MACE-MPA-0 (machine-learned potential) gives Ti$_4$CoNiAl$_5$ in Pm an average volume per atom of 15.1 A^3/atom.
r2SCAN gives the (11-20) surface of rhombohedral Al3 Ga1 In1 P5 in R3m (thickness t = 5.9 Å) a specific surface energy of 0.97 J/m².
r²SCAN+rVV10 predicts that Li$_4$MgCdCo$_2$N$_4$ in Pm (remark: not the ground state) has an average volume per atom of 10.2 A^3/atom.
PBEsol gives Co$_{\mathrm{Cr}}$ in Sc$_2$CrC$_2$ in C2/m (1 in every 6 substituted) a substitutional energy of -0.12 eV.
r2SCAN gives MgZnGe4O10 in C2 a mixing energy relative to MgGe$_2$O$_5$ and ZnGe$_2$O$_5$ in the C2/c structure of 0.209 meV atom⁻¹.
r²SCAN+D3(BJ) predicts that CuRuBr$_6$ in C2/m (remark: doubtful) has a magnetic moment of 0.38 μB per atom.
PBEsol predicts that Cd substituting for In in In2Al3P5 in C2 (1 in 6) has a substitutional energy of 1.20 eV.
mBEEF gives B2 PdCu a density of states N(E) averaged over approximately E$_F$ ± 0.4 eV of 1.097 states/eV per atom.
PET-OMAD-S (machine-learned potential) gives NaLi2AgIn2Ga2S8 in C2 a Hill shear modulus of 15.15 GPa, a Hill-averaged Young's modulus of 40.84 GPa, a max. Γ phonon freq. (computed cell) of 350.3 cm-1, a mixing energy relative to NaLiInGaS$_4$ and LiAgInGaS$_4$ in the I$\bar{4}$ structure of 3.296 meV atom⁻¹, a ν (Hill average) of 0.347 and a polycrystalline longitudinal elastic wave velocity v$_l$ of 4.263 km/s.
N12 gives MoPd$_5$ in P$\bar{6}$2m a density of states N(E) averaged over approximately E$_F$ ± 0.2 eV of 0.997 states/eV per atom.
revM06 predicts that Ba$_2$CdPoO$_6$ in Fm$\bar{3}$m (remark: doubtful) has a calculated widest band gap in the vicinity of the Fermi level of 2.645 eV.
r²SCAN+D4 gives Na$_{\mathrm{Sr}}$ in SrCa$_2$Cu$_2$ in P4/mbm (1 in every 6 substituted) a density of states N(E) averaged over approximately E$_F$ ± 0.4 eV of 0.653 states/eV per atom.
HSE06 gives the (0001) surface of CrPd3Cu3 in P63/m (4.4 Å film) (remark: not the ground state) a calculated energy band gap of 0.00 eV.
r2SCAN predicts that the (001) surface plane of RhPt$_2$Pd$_8$ in C2/m (11.8 Å thick film) has a work function of 4.93 eV.
HSE06 predicts that a neutral N interstitial in Au4In in C2/m (30-atom cell, In-rich) (remark: doubtful: it includes the strain energy of another functional's geometry) has a ΔE$_f$ of 3.74 eV.
r2SCAN gives neutral V$_{\mathrm{O}}$ (1-fold site) in beta-ferrous sulfate (48-atom host supercell) an average outward relaxation of the first-neighbor shell around the defect of -0.099 Å and a maximum host-atom displacement of 0.226 Å.
HSE06 predicts that the (001) surface plane of Ca$_2$MgO$_3$ in Immm (9.8 Å thick film) has a specific surface energy of 1.50 J/m².
PBEsol predicts that La4Fe3CoSn4N4 in I-42m has an enthalpy of formation of -0.60 eV per atom.
LDA (VWN) predicts that Pt$_{\mathrm{Ni}}$ (next to 12 Ni) in Ni$_7$Sn in Fm$\bar{3}$m (1 in every 28 substituted) (remark: doubtful) has a total spin magnetic moment of the cell of 6.817 μB.
HSEsol predicts that Fe$_{\mathrm{Al}}$ (next to 1 Al and 4 Au) in Ba$_2$Au$_2$Al$_6$Si$_3$ in I4mm (1 in every 12 substituted) has a density of states N(E) averaged over approximately E$_F$ ± 0.4 eV of 0.278 states/eV per atom, a near-E$_F$ spin polarization of 1.23 %, a total spin magnetic moment of the cell of 3.518 μB and a largest atomic spin magnetic moment of 3.554 μB.
optB88-vdW gives a film with its surfaces parallel to the (110) planes of lead dioxide (~9 Å thick, outermost O replaced by S) a calculated minimum direct band gap of 0.639 eV.
PBEsol predicts that Zr$_4$NiGa in P4/mcc has a max. Γ phonon freq. (computed cell) of 241.6 cm-1.
AM05 predicts that V$_3$SiC in Cmcm has a density of states N(E) averaged over approximately E$_F$ ± 0.4 eV of 0.624 states/eV per atom.
PBEsol predicts that a neutral Au vacancy (next to 8 Au and 6 Mg) in Mg2Au4Sn in C2/m (42-atom cell) has a density of states N(E) averaged over approximately E$_F$ ± 0.4 eV of 0.299 states/eV per atom.